Computed values

amorphous SiO$_2$ after drying, with exposed, strained Si and a free OH coverage of 1.4 per nm², reaction O-H* + Ge2H6 → O-GeH2(GeH3)* + H2, slab cell with a surface area of 1.45 nm²
functional: r2SCAN+rVV10
remark: one patch of a glass that a learned potential made; the slab has a lower form
Bader partial charge on the reacting O atom in the transition-state structure: -1.51 e
Bader partial charge on the reacting Ge atom in the transition-state structure: 1.17 e

a-TiO$_2$ (4.1 OH/nm²), reaction C4H9S* + H* → BuSH at a full inhibitor layer of butanethiol (bound by BuSH + OH* → C4H9S* + H2O; 2.7 per nm²), slab cell with a surface area of 1.46 nm²
functional: r2SCAN+rVV10
remark: one patch of a glass that a learned potential made; the reference surface relaxed to a lower form
Bader partial charge on the reacting O atom in the transition-state structure: -1.19 e
Bader partial charge on the reacting Ti atom in the transition-state structure: 2.26 e
Bader partial charge on the reacting H atom in the transition-state structure: 0.53 e
Bader partial charge on the reacting S atom in the transition-state structure: -0.49 e

a-HfO$_2$ (6.7 OH/nm²), reaction C3H9Si* + H2 → C3H10Si + H* at a full inhibitor layer of (dimethylamino)trimethylsilane (bound by SiMe3(NMe2) + H* → SiC3H9* + C2H7N; 2.5 per nm²), slab cell with a surface area of 1.19 nm²
functional: r2SCAN+rVV10
remark: one patch of a glass that a learned potential made
Bader partial charge on the reacting O atom in the transition-state structure: -1.44 e
Bader partial charge on the reacting Si atom in the transition-state structure: 2.96 e

clean Ru(0001) surface, reaction [C2F3O2]* + Ru(tmm)(CO)3 → [C2F3O2]Ru(tmm)(CO)2* + CO (Ru(tmm)(CO)3 = tricarbonyl(trimethylenemethane)ruthenium) at a full inhibitor layer of CF3COOH (bound by CF3COOH → C2O2F3* + ½ H2; 6.3 per nm²), slab cell with a surface area of 1.57 nm²
functional: r2SCAN+rVV10
remark: a spectator ligand has slipped on or left its metal
Bader partial charge on the reacting O atom in the transition-state structure: -1.19 e
Bader partial charge on the reacting Ru atom in the transition-state structure: 0.96 e
Bader partial charge on the reacting C atom in the transition-state structure: 1.19 e

native oxide of tungsten, modeled as amorphous WO$_3$ with 4.1 OH per nm², reaction O-H* + Ru(tmm)(CO)3 → O-Ru(CO)3(tmm·H)* (Ru(tmm)(CO)3 = tricarbonyl(trimethylenemethane)ruthenium) at a full inhibitor layer of trimethoxy(propyl)silane (bound by Si(nPr)(OMe)3 + H* → SiC5H13O2* + CH4O; 2.0 per nm²), less one molecule per cell,, slab cell with a surface area of 1.46 nm²
functional: r2SCAN+rVV10
remark: an unconfirmed saddle; one patch of a glass that a learned potential made
Bader partial charge on the reacting O atom in the transition-state structure: -1.00 e
Bader partial charge on the reacting H atom in the transition-state structure: 0.40 e
Bader partial charge on the reacting Ru atom in the transition-state structure: 0.93 e
Bader partial charge on the reacting C atom in the transition-state structure: -0.31 e

amorphous Al$_2$O$_3$ (7.2 OH/nm²) after the reaction O-H* + Ru(PhEt)(Et-chd) → O-Ru(PhEt)(Et-chd·H)*, reaction Ru(PhEt)(Et-chd·H)* + H2 → RuH(PhEt)(Et-chd·H)* + H* (with that H on an atom that held the fragment), slab cell with a surface area of 1.11 nm²
functional: r2SCAN+rVV10
remark: one patch of a glass that a learned potential made; the reference surface relaxed to a lower form; the slab has a lower form; the surface rearranged as it relaxed
Bader partial charge on the reacting O atom in the transition-state structure: -1.66 e
Bader partial charge on the reacting Ru atom in the transition-state structure: 0.83 e

clean Mo(110) surface, reaction [O]* + Ru(tmm)(CO)3 → [O]Ru(tmm)(CO)2* + CO (Ru(tmm)(CO)3 = tricarbonyl(trimethylenemethane)ruthenium) at a full inhibitor layer of acetic acid (bound by AcOH → C2H3O* + O* + ½ H2; 3.9 per nm²), slab cell with a surface area of 1.54 nm²
functional: r2SCAN+rVV10
Bader partial charge on the reacting O atom in the transition-state structure: -1.10 e
Bader partial charge on the reacting Ru atom in the transition-state structure: 0.90 e
Bader partial charge on the reacting C atom in the transition-state structure: 0.23 e